Computed values

- clean W(110), reaction Hf(MeCp)2Me(OMe) → C14H19HfO* + H* (by C-H scission; Hf(MeCp)2Me(OMe) = methoxo(methyl)bis(methylcyclopentadienyl)hafnium) at a full inhibitor layer of ethanol (bound by EtOH → C2H5O* + ½ H2; 6.7 per nm²), less one molecule per cell,, A = 1.48 nm² per cell: optB88-vdW//r²SCAN+rVV10 (remark: not checked against measurements; a product has no bond to the surface, and might desorb; the reference layer relaxed to a lower form) ΔE<sub>rxn</sub> (separated reactants → adsorbed products) 0.39 eV